Simulation summary

At the PET-OMat-S (machine-learned potential) level, Ta3Co7RuAl (P3m1) shows an enthalpy of formation of -0.25 eV atom⁻¹.
At the PET-MAD-S 1.6 (machine-learned potential) level, wurtzite zinc polonide shows an enthalpy of formation of -0.33 eV atom⁻¹.
According to BEEF-vdW, Al2As3In4N3 (Amm2) has an enthalpy of formation of 0.17 eV atom⁻¹.
At the MACE-MPA-0 (machine-learned potential) level, Ni3CuSn3 (Cm) shows an enthalpy of formation of -0.10 eV atom⁻¹.
According to DFT-LDA, CuOCl (Pna21) has an enthalpy of formation of -0.61 eV atom⁻¹.
At the AM05 level, CaYCu2Sn2 (P-3m1) shows an enthalpy of formation of -0.52 eV atom⁻¹.
At the DFT-LDA level, Ti2S (P63/mmc) shows an enthalpy of formation of -1.24 eV atom⁻¹.
At the DFT (PBEsol) level, Ag2SnS2Te (Cmc21) shows an enthalpy of formation of -0.17 eV atom⁻¹.
At the PET-OMat-S (machine-learned potential) level, La2NiPt (Pmc2_1) shows an enthalpy of formation of -0.74 eV atom⁻¹.
According to PET-OMAD-S (machine-learned potential), Zr2Nb2Ge3 (C2/m) has an enthalpy of formation of -0.50 eV atom⁻¹.
According to TM, Hf5InN4 (C2/m) (remark: doubtful: it includes the strain energy of another functional's geometry) has an enthalpy of formation of -0.96 eV atom⁻¹.
According to DFT (PBEsol), C2Nb3Sn2Ti (P3m1) has an enthalpy of formation of -0.61 eV atom⁻¹.
At the PET-OMat-S (machine-learned potential) level, PbS5Sn4 (C2/m) shows an enthalpy of formation of -0.45 eV atom⁻¹.
According to PET-OMat-S (machine-learned potential), C14 Laves phase Cr2Ti has an enthalpy of formation of -0.09 eV atom⁻¹.
At the hybrid DFT (HSE06) level, AgMg4Ni2Rh (R-3m) (remark: doubtful: it includes the strain energy of another functional's geometry) shows an enthalpy of formation of -0.28 eV atom⁻¹.
At the DFT (r2SCAN) level, Co3Sn4 (R-3m) shows an enthalpy of formation of 0.19 eV atom⁻¹.
At the hybrid DFT (HSE06) level, Ir3Ni4Pd (Pmm2) (remark: doubtful: it includes the strain energy of another functional's geometry) shows an enthalpy of formation of 0.18 eV atom⁻¹.
At the DFT-LDA level, GaIr4Ni3 (I4/mmm) (remark: doubtful: it includes the strain energy of another functional's geometry) shows an enthalpy of formation of -0.02 eV atom⁻¹.
At the DFT-LDA level, Cu3NiTi12 (I4/mmm) (remark: doubtful: it includes the strain energy of another functional's geometry) shows an enthalpy of formation of -0.08 eV atom⁻¹.
Experimentally, WO2 (monoclinic, P21/c) has a formation enthalpy of -590 kJ/mol. At the RPA@r²SCAN level, tungsten dioxide (C2/c) shows an enthalpy of formation of -1.82 eV atom⁻¹.
According to DFT (r2SCAN), ordered Hg2Se0.5S0.5 (R-3m) has an enthalpy of formation of -0.02 eV atom⁻¹.
At the DFT (r2SCAN) level, Ag2Ga2ScSr (P-3m1) shows an enthalpy of formation of -0.47 eV atom⁻¹.
According to DFT (r2SCAN), lithium thiogallate (I-42d) has an enthalpy of formation of -1.21 eV atom⁻¹.
According to optPBE-vdW, AlFe2O6Sc (P4/mmm) has an enthalpy of formation of -1.62 eV atom⁻¹.